First-principles data

PBEsol gives tetragonal TiNiSi4 (titanium nickel silicide) in P4/mmm, #123 (+1.6% equibiaxial strain in (100)) a bulk resistivity at room temperature of 15.9 micro-ohm cm.